First-principles data

Calculations on an O vacancy (charge +1; the missing O was bonded to 4 In; nearest metals In at 1.9 Å, In at 2.2 Å, In at 2.3 Å, In at 2.4 Å and Ga at 3.4 Å) in amorphous In-Ga-Zn oxide (In:Ga:Zn = 3:1:2) with LAK on r2SCAN geometries (remark: not checked against measurements; a learned potential made the glass; it may ionize in a larger cell) yield a standard deviation of the full EPR spectrum due to In, Ga and H hyperfine splittings of 281.1 mT, a square root of the second central moment of the full EPR spectrum due to In, Ga and H hyperfine interactions without the nucleus contributing most of 27.3 mT and a spin delocalization (participation ratio, fraction of the ~170-atom cell) of 0.048. With HSE06 on r2SCAN geometries, we obtain for an O vacancy holding one H (charge 0; as H on metal; the missing O was bonded to 1 Ga and 3 Zn; nearest metals Zn at 1.8 Å, Ga at 1.9 Å, Zn at 2.2 Å, Zn at 2.7 Å and Zn at 3.5 Å) in amorphous In-Ga-Zn oxide (In:Ga:Zn = 1:3:6) (remark: not checked against measurements; a learned potential made the glass; it may ionize in a larger cell; this form is never the stable one in HSE06) a standard deviation of the full EPR spectrum due to In, Ga and H hyperfine splittings of 11.4 mT, a square root of the second central moment of the full EPR spectrum due to In, Ga and H hyperfine interactions without the nucleus contributing most of 3.3 mT and a spin delocalization (participation ratio, fraction of the ~150-atom cell) of 0.064. Calculations on interstitial H (charge 0; as H on metal; nearest metals Zn at 1.8 Å, Zn at 2.0 Å, In at 2.2 Å, Zn at 3.1 Å and Zn at 3.1 Å) in amorphous In-Zn oxide (In:Zn = 1:2) with r2SCAN meta-GGA (remark: not checked against measurements; a learned potential made the glass; the structure isn't a minimum in HSE06; this form is never the stable one in HSE06) yield a standard deviation of the full EPR spectrum due to In, Ga and H hyperfine splittings of 22.3 mT, a square root of the second central moment of the full EPR spectrum due to In, Ga and H hyperfine interactions without the nucleus contributing most of 12.4 mT and a spin delocalization (participation ratio, fraction of the ~160-atom cell) of 0.058. Calculations on an O vacancy holding one H (charge 0; as H on metal; the missing O was bonded to 3 Ga; nearest metals Ga at 2.2 Å, Ga at 2.4 Å, Ga at 2.6 Å, Ga at 3.1 Å and Ga at 3.3 Å) in amorphous Ga2O3 with LAK on r2SCAN geometries (remark: not checked against measurements; a learned potential made the glass; this form is never the stable one in HSE06) yield a standard deviation of the full EPR spectrum due to In, Ga and H hyperfine splittings of 184.0 mT, a square root of the second central moment of the full EPR spectrum due to In, Ga and H hyperfine interactions without the nucleus contributing most of 2.4 mT and a spin delocalization (participation ratio, fraction of the ~180-atom cell) of 0.016.